First-principles data

[r2SCAN+rVV10, from the optical spectrum] Bi4GaTe7 (P-3m1): plasma frequency of the Drude term = 1.19 eV
[r2SCAN+rVV10] ordered Mg₀.₇₅Cd₀.₂₅S (P-43m): ε(0) = 7
[phonons alone in r2SCAN, at 300 K] Cs2Th3Te6 (C2/m): electronic mean free path ℓ at T = 300 K calculated with r²SCAN = 1.1 nm
[r²SCAN] NiPdGe (P4/nmm): compression modulus = 177 GPa
[LDA] Zr₃SiO₈ (I-42m): calculated E_gap = 4.0 eV
[r2SCAN+rVV10] ordered InTe₀.₇₅Se₀.₂₅ (P2/c): crystallographic density D_x = 6.73 g/cc, formation energy ΔE_cp relative to the most competing phases = 68 meV/atom, cohesive energy = 3.02 eV per atom, DOS at the Fermi level = 0.46 per eV per atom
[r²SCAN] Hf₃AlO (Cmcm): calculated E_gap = 0.0 eV
[DD-r2SCANH with spin-orbit coupling] zinc-blende ZnS (F-43m): calculated E_gap = 4.0 eV [observed: band gap = 3.84 eV (β, zincblende)]
[r²SCAN] (001) LiGaGeO₄ surface (Imma): surface energy σ = 1.2 J/m²
[r²SCAN] TaPt (Pmma): crystallographic density D_x = 19.24 g/cc, formation energy ΔE_cp relative to the most competing phases = 22 meV/atom, cohesive energy = 7.49 eV per atom, DOS at the Fermi level = 0.46 per eV per atom
[r²SCAN] LaFe9Si4 (I4/mcm): ΔH_f = -0.3 eV per atom
[r²SCAN] HgZnSe2 (I-42d): optical dielectric constant calculated with r2SCAN = 8.96
[r²SCAN] LiGe3SbTe5 (R3m): ΔH_f = -0.2 eV per atom
[r²SCAN] Nb₂Mn₃Co (P6₃/mmc): ΔH_f = -0.1 eV per atom
[r²SCAN] L10 MnGa (P4/mmm): electron mean free path–resistivity product λρ_0 = 19.1 10⁻¹⁶ Ω m², resistivity–mean free path product along the most favorable axis = 12.3 10⁻¹⁶ Ω m², (ρλ)_max (worst axis) = 26.3 10⁻¹⁶ Ω m², current spin polarization (I_maj − I_min)/(I_maj + I_min) = 0.00 %
[r2SCAN+rVV10, from the optical spectrum] Pr₂Tb₃Ga₄ (P2₁/c): plasma frequency of the Drude term = 1.54 eV